Formula	System	Functional	Remark	Ge 3d5/2 binding energy (referenced to the vacuum level of the adsorbate-free surface, calibrated to one measured line) [eV]	ΔE_B(Ge 3d5/2) relative to the substrate line [eV]	Initial-state contribution to the Ge 3d5/2 core-level shift relative to the substrate peak [eV]	Final-state contribution to the Ge 3d5/2 core-level shift relative to the substrate peak [eV]
bare Ge(100) slab with p(2×2) dimer buckling	surface Ge atom (bonded to 3 Ge, and to C of the adsorbate; 0.4 Å below the adsorbate-free surface's top heavy atom) beside intact adsorbed dicobalt hexacarbonyl tert-butylacetylene, coverage 0.78 × 10¹⁴ cm⁻²	r²SCAN ΔSCF on r²SCAN+rVV10 geometries	its lab check passed, but had no case like this; partly dissociated, with a bond stretched by over 18%; a 3p hole stands in for the 3d one	33.66	-0.14	-0.17	0.03